Q: What does r2SCAN meta-GGA give for a (111)-oriented surface of CuSe₆Cl₂ (space group P1̄, No. 2)?
A: The energy of sulfur adsorption with the regularized-restored SCAN (r²SCAN) functional is 0.80 eV.